formula, space group, case, theory, remark, result
SrZnSi, P63/mmc, -, DFT (r2SCAN), -, calculated bandgap energy 0.00 eV
CrPd6Au3, P21/m, -, DFT (r2SCAN), -, magnitude of the Cr spin magnetic moment with spin-orbit coupling 3.30 μ_B
Mg3RhIr2Ga3, P-62m, -, DFT (r2SCAN), -, interband ε_2 at 0.5 eV 35; interband ε_2 at 0.75 eV 26; interband ε_2 at 1 eV 29; interband ε_2 at 1.25 eV 32; interband ε_2 at 1.5 eV 23; interband ε_2 at 2 eV 12
Ta5Nb4W, P4/mmm, -, DFT (r2SCAN), -, free-carrier plasma energy without interband screening 7.69 eV; minimum Drude plasma frequency over polarization directions 6.43 eV; energy of the lowest plasmon mode 22.27 eV; Q_LSP (−ε′/ε″) at 633 nm 0.20; solar-weighted absorptance of an optically thick sample 33 %; daylight transmittance of a 10 nm film 31 %
Fr2CoSiO4, Cmc21, -, r²SCAN+U, -, hole effective mass along c 4.9 m₀; hole effective mass along a 9.9 m₀
Sc2MoO6, P42/mnm, -, hybrid DFT (HSE06), -, calculated smallest valence-to-conduction band separation at the same k-point 3.08 eV; calculated band gap with SOC 3.05 eV
PaOsPO, P4/nmm, -, DFT (r2SCAN), -, mean Bader atomic volume of protactinium 17.4 Å^3; mean Bader atomic volume of osmium 16.3 Å^3; mean Bader atomic volume of phosphorus 15.5 Å^3; mean Bader atomic volume of oxygen 11.1 Å^3
NiSc7Cl12, R-3, -, DFT (r2SCAN), -, shear modulus of elasticity 21.1 GPa; Young modulus 51.6 GPa; Poisson coefficient 0.23; D_calc 2.88 g/cc; inverse volume compressibility 31.3 GPa; universal elastic anisotropy index 0.31
Ca7Cu17O24, Pm, -, DFT (r2SCAN), -, formation energy -1.46 eV per atom
Cs3SI, Pnma, -, r²SCAN+rVV10, -, V_zz(S) 1.06 ×10²¹ V/m²; sulfur electric field gradient (EFG) asymmetry parameter 0.25; S quadrupolar coupling constant C_Q (absolute value) 1.77 MHz; highest S NQR frequency 0.895 MHz; V_zz(I) 2.44 ×10²¹ V/m²; iodine electric field gradient (EFG) asymmetry parameter 0.99
Sr2Pd3Zn5, Ibam, -, DFT (r2SCAN), -, closest Pd–Zn contact distance 2.53 angstrom; closest Sr–Zn contact distance 3.32 angstrom
BaAg3Sn, I4mm, 119Sn Mössbauer spectrum, DFT (r2SCAN), -, Sn Mössbauer isomer shift with respect to CaSnO3 or SnO2 1.88 mm/s; quadrupole splitting ΔE_Q of Sn -0.51 mm/s; V_zz(Sn) 6.12 ×10²¹ V/m²; tin electric field gradient (EFG) asymmetry parameter 0.00
Sc2PdSi, Amm2, -, DFT (r2SCAN), -, C_abs/V of a small sphere in water (400–700 nm) 18 μm²/μm³; C_abs/V of a small sphere in water (700–1350 nm) 5.4 μm²/μm³
C28H20N2, P-1, -, r²SCAN+rVV10, -, effective hole mass along a direction 5 degrees from the crystallographic b axis 2.8 m₀; hole effective mass at 21 degrees from the direction perpendicular to the ab plane 26 m₀
CsLiCoSe2, I-4m2, -, r²SCAN+rVV10, -, formation energy -1.05 eV per atom
Na3Fe2O6, C2, -, r²SCAN+U, -, calculated bandgap energy 0.82 eV
InGeF3, P21/m, -, r²SCAN+rVV10, -, Ge 4p orbital occupancy per atom 1.1; band center ε_4p − E_VBM of occupied Ge states -3.89 eV; F 2p orbital occupancy per atom 5.6; band center ε_2p − E_VBM of occupied F states -4.79 eV
Pu3Cl3F5, P-62m, -, r²SCAN+U, -, V_zz(Cl) 5.41 ×10²¹ V/m²; chlorine electric field gradient (EFG) asymmetry parameter 0.08; Cl quadrupolar coupling constant C_Q (absolute value) 10.7 MHz; highest Cl NQR frequency 5.35 MHz
MgAu4Zn2Sn, R-3m, -, DFT (r2SCAN), -, shear modulus of elasticity 12.6 GPa; Young modulus 35.9 GPa; Poisson coefficient 0.43; D_calc 12.2 g/cc; inverse volume compressibility 75.9 GPa; universal elastic anisotropy index 6.9
Ba2SrBiO6, R-3, -, DFT (r2SCAN), -, density of states at the Fermi level with spin-orbit coupling 0.58 per eV per atom
Sc2Ni4AlGe3, P-4m2, -, DFT (r2SCAN), -, 3d-projected local density of states at the Fermi level per eV per scandium atom 0.73; 3d-projected local density of states at the Fermi level per eV per nickel atom 0.53; 3p-projected local density of states at the Fermi level per eV per aluminum atom 0.28; 4s-projected local density of states at the Fermi level per eV per germanium atom 0.023; 4p-projected local density of states at the Fermi level per eV per germanium atom 0.34
Ba4CuZn, P4/mmm, -, r²SCAN+rVV10, -, formation energy -0.04 eV per atom
Y3GaSe6, Cmc21, -, r²SCAN+rVV10, -, calculated smallest valence-to-conduction band separation at the same k-point 1.93 eV
Cs4Na2BiAs, P-6m2, -, r²SCAN+rVV10, -, electron DOS effective mass 0.17 m₀; effective DOS N_c (T = 300 K) 1.7e+18 cm⁻³; gap to the next-higher conduction band 1.43 eV; m_h 3.7 m₀; valence band DOS mass 7.7 m₀; effective density of states at the valence band edge at 300 K 5.4e+20 cm⁻³
Ce3Pr2NdN6, C2/m, -, DFT (r2SCAN), -, average Ce Bader charge 1.84 e; average Pr Bader charge 1.73 e; average Nd Bader charge 1.74 e; average N Bader charge -1.79 e
C16H14BrNO2S2, P-1, -, r²SCAN+rVV10, -, splitting of the top two valence bands 0.03 eV
Nb3V8W, P3m1, -, DFT (r2SCAN), "metallic, and in good metals electrons carry most of the heat", ratio of bulk to shear moduli (K/G) 3.15; speed of sound (longitudinal) 6.04 km/s; transverse acoustic velocity 2.85 km/s; average speed of sound 3.21 km/s; θ_Debye 389 K; glass limit of κ_lat 1.1 W/mK
Pd2CuBi, P4/mmm, -, DFT (r2SCAN), -, density of states at the Fermi level with spin-orbit coupling 0.35 per eV per atom
Y4HfP5, I4/mmm, -, DFT (r2SCAN), -, volume 21.7 Å^3/atom
BiMnSn2Se5, Cmc21, -, r²SCAN+rVV10, -, mean Bader atomic volume of bismuth 24.3 Å^3; mean Bader atomic volume of manganese 13.1 Å^3; mean Bader atomic volume of tin 24.6 Å^3; mean Bader atomic volume of selenium 31.0 Å^3
SrCrAsO6, P312, -, r²SCAN+U, -, hydrostatic pressure coefficient of the energy gap 3.4 meV/GPa; calculated ∂E_g/∂(ln V) -0.36 eV; calculated dE_g^dir/d ln V -0.38 eV; d ln M/d ln V 0.66; inverse volume compressibility 105 GPa
alpha-Pt2Si, -, -, DFT (r2SCAN), -, elastic stiffness C11 324 GPa; elastic stiffness C12 225 GPa; elastic stiffness C13 174 GPa; elastic stiffness C33 279 GPa; elastic stiffness C44 61.6 GPa; elastic stiffness C66 171 GPa